DFT results

When V_Ga close to the interface of amorphous Al₂O₃ deposited on amorphous InGaZnO₄ (0.4 Å into the amorphous InGaZnO4 from interface 1) is calculated with TASK (remark: one site in one model; one charge is only metastable; the glass itself may hold the carrier; the defect moves or rebonds away from this site; includes a wider rearrangement of the stack; the same calculation in HSE06 missed its lab check), the transition level above valence band of amorphous InGaZnO4 (+3/+2) is -0.61 eV and the transition level above valence band of amorphous InGaZnO4 (+3/+1) is -0.86 eV.
We ran ωB97M-V//ωB97X-D3(BJ) on the electron-induced heterolytic cleavage SiHFCl₂ → SiHFCl⁺ + Cl⁻ in the gas phase (remark: not checked against measurements) and found that its thermochemical threshold energy at 0 K is 9.27 eV.
When the decomposition of surface-bound CH₃NH₂ to surface-bound CH₃NH and hydrogen adatom on Mo(321) is calculated with optB88-vdW//rev-vdW-DF2 (remark: not checked against measurements), the reaction energy (each species adsorbed separately) is -1.26 eV.
When O at the P position (OP) in c-BP (charge -1, O relaxed off the site, no free-carrier scattering, 1e20 defects/cm³) is calculated with PBEsol (partly with r2SCAN force constants) + T-matrix and Boltzmann transport (remark: the same calculation in r2SCAN missed its lab check on dopants that give free carriers; from a small supercell, whose images affect the defect strongly), the reduction of the lattice thermal conductivity at 300 K is 70 % and the added thermal resistivity at 300 K is 4.8 m K/kW.
We ran HSE on a near-interface Si dangling-bond defect backed by one Si and two O in SiO₂ on Si(001) (model 2) (0.9 Å into the amorphous SiO2 from interface 1, total charge +1, reaction: Si-H → bare Si + H in a nearby bond) (remark: one path at one site in one model; this method missed its lab check) and found that its energy of the transition state relative to the neutral passivated site alone and a hole at the valence edge of Si is 2.76 eV and its energy of the final state relative to the neutral passivated site alone and a hole at the valence edge of Si is 2.18 eV.
When the reaction RuCl(CO)₃* → RuCl(CO)₂* + CO* on Ru/Si-terminated CsCl-type RuSi(110) is calculated with harmonic transition-state theory on optB88-vdW//rev-vdW-DF2 (remark: the same calculation in rev-vdW-DF2 missed its lab check on barriers; the saddle has no imaginary mode on a rigid slab), the log10 of the forward rate constant in s⁻¹ (200 °C) is 10.7, the log10 of the forward rate constant in s⁻¹ (300 °C) is 11.1, the log10 of the forward rate constant in s⁻¹ (400 °C) is 11.4 and the log10 of the backward rate constant in s⁻¹ (300 °C, per site at unit coverages) is 7.0.
When the reaction Ru(chd)(CO)3 → Ru(chd)(CO)3* (between the inhibitors; Ru(chd)(CO)3 = tricarbonyl(1,3-cyclohexadiene)ruthenium) at a full inhibitor layer of 3-hexyne (bound by hexyne → C6H9* + ½ H2; 3.2 per nm²), less one molecule per cell, on pristine Ru(0001) (1.57 nm² cell) is calculated with optB88-vdW//r2SCAN+rVV10 (remark: not checked against measurements; the inhibitors move aside, over an unknown barrier; the top may be a constrained point on the way into the layer), the transition-state energy (relative to the separated reactants) is -0.02 eV and the activation barrier (from the adsorbed state) is 0.69 eV.
We ran LAK on r2SCAN geometries on an O atom (bonded to 1 In and 3 Zn at 2.01 to 2.30 Å) in amorphous In-Zn oxide (In:Zn = 1:1) (defect-free, quenched sample 2) (remark: such values missed their lab check; a learned potential made the glass) and found that its quadrupole coupling C_Q of ¹⁷O is 2.97 MHz.
We ran rev-vdW-DF2 on the formation of MoO(OH)Cl₂* and NH* from MoO(NH)(OH)Cl₂* on the Mo/N-terminated (001) facet of β-phase Mo₂N (remark: a lower path, on which other bonds change too, may exist; a much lower path may exist) and found that its Mo-N distance in the transition state (breaking bond) is 2.42 Å, its magnitude of the transition state's imaginary frequency (rigid slab) is 275 cm-1, its net Bader charge on the adsorbate in the transition state is -1.67 e and its zero-point correction to the forward barrier is -0.08 eV.
When an adatom of Bi on free-standing monolayer 1T-PtS2 is calculated with HSE (remark: the defect holds the carrier little better than the perfect sheet does; such values missed their lab check), the transition level above valence band (+2/+1) is -0.22 eV, the transition level below conduction band (+2/+1) is 2.91 eV and the transition level relative to the vacuum level (+2/+1) is -7.24 eV.
We ran HSE06 on r2SCAN geometries on an O atom (bonded to 2 Ga and 1 Zn; 2.95 Å from the defect) at an O vacancy holding one H (charge +1; as H on metal; the missing O was bonded to 2 Ga and 2 Zn; nearest metals Zn at 1.6 Å, Zn at 1.9 Å, Ga at 3.1 Å, Zn at 3.1 Å and Ga at 3.2 Å) in amorphous gallium zinc oxide with an atomic Ga:Zn ratio of 1:1 (remark: such values missed their lab check; a learned potential made the glass; includes a lasting rearrangement of the glass) and found that its quadrupole coupling C_Q of ¹⁷O is 6.23 MHz.
When cubic Ge (space group Fd-3m) (in tension along [100], other stresses relaxed) is calculated with r²SCAN, the transverse strain (perpendicular to the load and to [010], at 15% tensile strain) is -2.5 %, the transverse strain (perpendicular to the load and to [010], at 17.5% tensile strain) is -2.8 %, the transverse strain (perpendicular to the load and to [010], at 20% tensile strain) is -3.2 %, the transverse strain (perpendicular to the load and to [010], at 22.5% tensile strain) is -3.5 %, the transverse strain (perpendicular to the load and to [010], at 25% tensile strain) is -3.9 % and the transverse strain (perpendicular to the load and to [010], at 27.5% tensile strain) is -4.4 %.
We ran RPBE on r2SCAN geometries on Y_Ta in a-TaN (mean over sites) (remark: not checked against measurements; a learned potential made the glass) and found that its substitution energy (against bulk Y and bulk Ta) is -0.45 eV.
When O at the coincidence interface of Rh(111) with bcc Ta(110) (one solute atom per 0.75 nm², matched at 6:5 surface cells, rotated by 19.5°, Ta strained by -0.4% and -2.4%) is calculated with RPBE (remark: not checked against measurements; an idealized interface, with no sites tried inside the Ta), the segregation energy from an interstitial site in bulk Rh (negative if bound) (most stable site) is -4.36 eV.
When a (10-10) slab in vacuum with 6 cation layers cleaved from bulk wurtzite AlN (space group P6_3mc) (2×1 cell, with 2 H2O taken up on each face per 31 Å² cell) is calculated with r2SCAN+rVV10 (remark: the same calculation in HSE06 missed its lab check; sensitive to the arrangement of H; the k-mesh can miss a band edge), the ionisation energy (from the bulk band edge, mean of both faces) is 7.06 eV.
We ran r2SCAN+rVV10 with HSE06 band edges on Pt at the B position (PtB) in h-BN (remark: spin-orbit coupling matters here, and is left out; less sure for a partly filled d or f shell; an unsure finite-size correction; the host's gap may be too narrow) and found that its transition level above valence band (-2/-3) is 5.13 eV and its transition level below conduction band (-2/-3) is 0.39 eV.